[evGW@r²SCAN] ordered Cd₀.₅Zn₀.₅Te in Pmm2, (001) in-plane biaxial strain of +2%: theoretical energy band gap = 1.81 eV
[r²SCAN] Ag₂MgSe₄Si in I-42m: theoretical energy band gap = 0.00 eV
[r²SCAN0] AgZn3InTe5 in P1: theoretical energy band gap = 2.64 eV
[GGA-PBEsol] CaPbRh₂Tl in I4mm, at 5 GPa: theoretical energy band gap = 0.00 eV